First-principles data

- clausthalite (lead monoselenide), Pd atom occupying a Pb lattice site, 1 out of 16: r2SCAN energy of substitution 2.2 eV
- tetragonal AlPtRuTi (P4mm), Zr atom occupying a Ti lattice site, 1 out of 8: HSE06 (remark: doubtful: it includes the strain energy of another functional's geometry) energy of substitution 0.4 eV
- hexagonal GaHf5Sb3 (P63/mcm), Bi atom occupying a Sb lattice site, 1 out of 12: PBEsol energy of substitution 0.9 eV
- triclinic Ni3PdTiZrHfAs4 (P1), P atom occupying an As lattice site (5-fold site), 1 out of 12: r2SCAN+rVV10 energy of substitution -0.5 eV
- tetragonal IrLaSiN (P4/nmm), Pb atom occupying an Ir lattice site, 1 out of 8: rev-vdW-DF2 (remark: doubtful: it includes the strain energy of another functional's geometry) energy of substitution 5.1 eV
- Sr3Cu2Zn2Sb4 (P-3m1), Hg substituting for Zn, 1 in 6: r2SCAN energy of substitution 0.5 eV
- trigonal Mn6CN2 (P-31m), Cl atom occupying a N lattice site, 1 out of 6: r2SCAN energy of substitution 2.7 eV
- monoclinic Ti5HfC3 (C2/m), Zr atom occupying a Hf lattice site, 1 out of 4: r2SCAN+SOC (remark: doubtful: it includes the strain energy of another functional's geometry) energy of substitution 0.2 eV
- CsCl-type cobalt monoaluminide, As atom occupying a Co lattice site, 1 out of 16: PBEsol energy of substitution 2.9 eV
- tetragonal Pt3V2 (I4/mmm), Pd atom occupying a Pt lattice site (next to 8 Pt and 4 V), 1 out of 15: PBEsol energy of substitution 0.4 eV
- tetragonal Cu2Sc2Sr3O5Se2 (I4/mmm), Bi atom occupying a Se lattice site, 1 out of 4: r2SCAN+SOC (remark: doubtful: it includes the strain energy of another functional's geometry) energy of substitution 2.6 eV
- tetragonal NiCo2Ir (P4/mmm), Rh atom occupying a Co lattice site, 1 out of 16: SevenNet-0 (machine-learned potential) energy of substitution -0.1 eV